First-principles data

HISS predicts that a N_Si center in diamond cubic Si (Fd-3m) (total magnetic moment 1 μB for q = 0 and 0 μB for q = -1) (remark: this method missed its lab check) has an E(0/1-) - E_VBM of 1.23 eV and an E_CBM - E(0/1-) of 0.19 eV.
HSE predicts that N_O–V_La in A-type La2O3 (energetically preferred configuration in each charge state) (remark: not checked against measurements) has an E(2+/1+) - E_VBM of 2.39 eV, a pressure coefficient of ε(+2/+1) − EV of -29 meV/GPa and a pressure dependence of the (+2/+1) level depth below EC, d(EC − ET)/dP of 34 meV/GPa.
r²SCAN gives Al_Si–O_i in beta-Si3N4 (energetically preferred configuration in each charge state) (remark: one charge would lose its carrier to a band; not checked against measurements) an E(1+/0) - E_VBM of -0.21 eV, a pressure coefficient of ε(+1/0) − EV of -1 meV/GPa and a pressure dependence of the (+1/0) level depth below EC, d(EC − ET)/dP of 15 meV/GPa.
HSE predicts that interstitial Fe in monoclinic ZrO2 (P21/c) (remark: a lower state may be missing; less sure for a partly filled d or f shell; the host's gap may be too narrow; this method missed its lab check) has an E(4+/3+) - E_VBM of 0.38 eV, an E_CBM - E(4+/3+) of 4.88 eV, an E(3+/2+) - E_VBM of 1.97 eV, an E_CBM - E(3+/2+) of 3.30 eV, an E(2+/1+) - E_VBM of 3.50 eV and an E_CBM - E(2+/1+) of 1.76 eV.
DD-RSH-CAM predicts that Ir on Hf's site in HfO2 (Pca21) (remark: spin-orbit coupling matters here, and is left out; less sure for a partly filled d or f shell) has an E(2+/1+) - E_VBM of 1.54 eV, an E_CBM - E(2+/1+) of 5.56 eV, an E(1+/0) - E_VBM of 2.26 eV, an E_CBM - E(1+/0) of 4.85 eV, an E(0/1-) - E_VBM of 3.23 eV and an E_CBM - E(0/1-) of 3.87 eV.
dielectric-dependent range-separated hybrid r²SCAN gives a free-standing 2H-MoS2 monolayer containing F_S next to V_S in the opposite S sublayer (remark: such values missed their lab check) an E(1+/0) - E_VBM of 1.10 eV, an E_CBM - E(1+/0) of 1.65 eV, a vacuum-referenced (+1/0) charge transition level of -5.56 eV, an E(0/1-) - E_VBM of 2.18 eV, an E_CBM - E(0/1-) of 0.57 eV and a vacuum-referenced (0/-1) charge transition level of -4.48 eV.
r²SCAN+rVV10 predicts that Pd on S's site in free-standing monolayer 1T-SnS2 (remark: such values missed their lab check) has an E(1+/0) - E_VBM of 0.37 eV, an E_CBM - E(1+/0) of 1.58 eV and a vacuum-referenced (+1/0) charge transition level of -6.74 eV.
HSE gives B_C–P_C in 4H-SiC (energetically preferred configuration in each charge state) (remark: its two charges lie on unlike sites or axes; not checked against measurements) an E(1+/0) - E_VBM of 0.51 eV, a pressure coefficient of ε(+1/0) − EV of 5 meV/GPa and a pressure dependence of the (+1/0) level depth below EC, d(EC − ET)/dP of -3 meV/GPa.